Relaxed structures from a DFT study of interstitial Zn in B4C (Cm)

They can include metastable forms and reference structures, such as a clean host or a free molecule. Learned potentials proposed many of the starting structures, and made any amorphous part.

A periodic cell (B96C24Zn, charge +1, net moment 1 μB), relaxed in r2SCAN with forces of up to 0.18 eV/Å left:
121
Lattice="-4.8622 0 8.8409 -8.7521 -5.594 -0.0004 8.7521 -5.594 0.0004" pbc="T T T"
B 0.869 -9.751 0.518
B -3.507 -6.955 0.524
B 0.877 -7.033 0.518
B 5.256 -6.952 0.485
B -3.508 -4.242 0.497
B 0.882 -4.162 0.521
B 5.251 -4.232 0.521
B 0.881 -1.426 0.533
B -1.996 -9.292 1.344
B -1.993 -7.489 1.344
B -6.364 -6.487 1.342
B 2.382 -6.495 1.336
B -6.374 -4.693 1.33
B 2.391 -4.7 1.334
B -1.992 -3.711 1.306
B -1.989 -1.889 1.302
B -0.573 -10.283 1.424
B -4.948 -7.48 1.429
B 3.806 -7.462 1.359
B -0.566 -6.499 1.43
B -0.563 -4.685 1.423
B -4.952 -3.708 1.384
B 3.805 -3.703 1.429
B -0.566 -0.905 1.427
B 5.323 -6.951 2.221
B -3.435 -4.224 2.24
B 0.941 -9.766 2.262
B -3.433 -6.965 2.273
B 0.949 -7.017 2.263
B 0.958 -4.176 2.265
B 5.317 -4.218 2.267
B 0.957 -1.413 2.27
B -2.522 -2.787 2.697
B -2.565 -8.391 2.789
B -6.929 -5.582 2.792
B 1.83 -5.597 2.785
B -4.458 -2.746 2.788
B -4.354 -8.39 2.903
B -8.726 -5.592 2.898
B 0.039 -5.603 2.898
C 1.017 -8.391 3.073
C -3.302 -5.581 3.106
C 5.439 -5.603 3.082
C 1.145 -2.794 3.076
B -0.321 -8.402 3.542
B -0.198 -2.82 3.487
B -4.653 -5.611 3.577
B 4.096 -5.581 3.573
C -1.512 -2.791 4.04
C -1.634 -8.405 4.089
C -5.985 -5.578 4.085
C 2.762 -5.569 4.086
C -5.291 -2.684 4.19
B -6.786 -8.384 4.421
C -5.064 -8.387 4.398
B 1.858 -8.382 4.404
C -9.447 -5.588 4.385
B -2.409 -5.627 4.42
C -0.672 -5.625 4.391
B 6.312 -5.6 4.405
Zn -3.325 -3.072 4.654
B -1.567 -9.765 4.938
B -1.548 -7.056 4.946
B -5.927 -6.942 4.949
B 2.77 -6.94 4.923
B -5.873 -4.196 4.944
B -1.459 -4.218 4.945
B 2.826 -4.221 4.945
B -1.501 -1.411 4.93
B -3.008 -10.291 5.841
B -4.42 -9.294 5.763
B -4.417 -7.496 5.766
B 1.359 -7.49 5.844
B -8.785 -6.497 5.773
B -0.038 -6.518 5.765
B -8.803 -4.701 5.758
B -0.005 -4.717 5.778
B -7.39 -3.72 5.842
B -4.492 -1.914 5.82
B -3.003 -0.917 5.844
B -7.369 -7.484 5.852
B -2.979 -6.534 5.861
B -2.96 -4.767 5.948
B 1.391 -3.701 5.854
B -4.436 -3.888 6.075
B -1.494 -9.783 6.682
B -5.858 -6.977 6.695
B -1.464 -7.04 6.694
B 2.872 -6.972 6.695
B -5.927 -4.244 6.736
B -1.439 -4.198 6.711
B 2.899 -4.22 6.69
B -1.48 -1.437 6.687
B -4.98 -8.394 7.21
B -9.37 -5.605 7.204
B -0.58 -5.618 7.215
B -6.777 -8.396 7.325
B -11.163 -5.609 7.32
B -6.799 -2.808 7.328
B -5.025 -2.817 7.28
B -2.361 -5.631 7.355
C -1.359 -8.414 7.5
C -5.752 -5.627 7.543
C 3.031 -5.596 7.51
C -1.363 -2.813 7.515
B -2.699 -8.4 7.992
B -7.093 -5.623 8.004
B 1.694 -5.582 7.987
B -2.7 -2.8 8.028
C -4.036 -8.391 8.499
C -8.434 -5.601 8.494
C 0.359 -5.588 8.495
C -4.04 -2.783 8.532
C -7.506 -8.39 8.813
B -0.48 -8.397 8.803
C -11.884 -5.595 8.81
B -4.857 -5.598 8.837
C -3.123 -5.598 8.814
C -7.514 -2.803 8.792
B -0.486 -2.799 8.839
B -4.859 -0.003 8.833
